First-principles data

Crystal	Space group	Theory	Result
InMgBr3	Pnma, #62	r2SCAN+rVV10	elastic constant (C11) 27.0 GPa; elastic constant (C12) 16.0 GPa; elastic constant (C13) 15.3 GPa; elastic constant (C22) 45.2 GPa; elastic constant (C23) 13.0 GPa; elastic constant (C33) 32.6 GPa
C24H20Br2N2O4	P-1, #2	r2SCAN+rVV10	elastic constant (C24) 3.0 GPa; elastic constant (C25) 1.1 GPa; elastic constant (C26) 2.5 GPa; elastic constant (C34) -0.4 GPa; elastic constant (C35) -0.1 GPa; elastic constant (C36) 1.2 GPa
SnInNi3S2	R-3m, #166	r2SCAN meta-GGA	elastic constant (C11) 132 GPa; elastic constant (C12) 59.2 GPa; elastic constant (C13) 57.1 GPa; elastic constant (C33) 173 GPa; elastic constant (C44) 48.1 GPa; elastic constant (C14) -9.5 GPa
Ag4YSi2	Cmmm, #65	r2SCAN meta-GGA	elastic constant (C11) 152 GPa; elastic constant (C12) 85.8 GPa; elastic constant (C13) 73.8 GPa; elastic constant (C22) 142 GPa; elastic constant (C23) 87.9 GPa; elastic constant (C33) 151 GPa
BiMgBaF	P4/nmm, #129	r2SCAN+rVV10	elastic constant (C11) 89.5 GPa; elastic constant (C12) 17.4 GPa; elastic constant (C13) 30.6 GPa; elastic constant (C33) 48.4 GPa; elastic constant (C44) 31.4 GPa; elastic constant (C66) 23.7 GPa
PtHf6Sb2	P-62m, #189	r2SCAN meta-GGA	elastic constant (C11) 233 GPa; elastic constant (C12) 102 GPa; elastic constant (C13) 93.2 GPa; elastic constant (C33) 198 GPa; elastic constant (C44) 87.9 GPa
C7H9NO	Pc, #7	r2SCAN+rVV10	elastic constant (C44) 9.7 GPa; elastic constant (C55) 10.3 GPa; elastic constant (C66) 12.3 GPa; elastic constant (C15) 2.4 GPa; elastic constant (C25) -0.4 GPa; elastic constant (C35) 14.1 GPa
garnet-type Fe2Li3Na3F12	-	r2SCAN+U	elastic constant (C11) 84.0 GPa; elastic constant (C12) 30.2 GPa; elastic constant (C44) 24.3 GPa